Calculated properties

With r2SCAN, we obtain for Hf2Si on Si(110) an interface energy of 1.07 J/m2.
With r2SCAN, we obtain for AlGaN2(10-10) contacted by YZn an interface energy of -0.97 J/m2.
Calculations on SiGe(110) contacted by dinickel germanide with r2SCAN yield an interface energy of 0.50 J/m2.
With r2SCAN, we obtain for cadmium selenide (0001) contacted by Hf3Ge2 an interface energy of 0.01 J/m2.
Calculations on silicon(001) contacted by Ca5Au3 with r2SCAN yield an interface energy of 0.00 J/m2.
With r2SCAN, we obtain for gallium antimonide (001) contacted by purple plague an interface energy of 0.60 J/m2.
With r2SCAN, we obtain for germanium(110) contacted by rhodium ditelluride an interface energy of 0.44 J/m2.
Calculations on N-terminated diamond(001) contacted by nickel monoaluminide with r2SCAN yield an interface energy of 2.74 J/m2.
Calculations on In2AsP(001) contacted by HfPd3 with r2SCAN yield an interface energy of 0.97 J/m2.
Calculations on cadmium telluride (001) contacted by lanthanum hexaboride with r2SCAN yield an interface energy of 0.82 J/m2.
With r2SCAN, we obtain for germanium(001) contacted by dinickel germanide an interface energy of 1.00 J/m2.
With r2SCAN, we obtain for zinc telluride (110) contacted by Nb3Au an interface energy of 0.92 J/m2.
Calculations on Ga2AsP(001) contacted by gold with r2SCAN yield an interface energy of 0.47 J/m2.
With r2SCAN, we obtain for Tm on AlP(110) an interface energy of -1.20 J/m2.
Calculations on silicon(001) contacted by Ir2Si, with segregated F with r2SCAN yield an interface energy of -0.71 J/m2.
With r2SCAN, we obtain for germanium(001) contacted by bismuth an interface energy of 0.49 J/m2.